First-principles data

When a (100)-oriented surface of Ag₂SiS₃ (Cmc2₁) (11.4 Å film) is calculated with HSE12s, the calculated smallest direct gap is 3.096 eV.
We ran HSE06 on a (010)-oriented surface of ordered Rb₀.₅Na₂.₅As (Immm) (13.4 Å film) and found that its calculated smallest direct gap is 0.587 eV.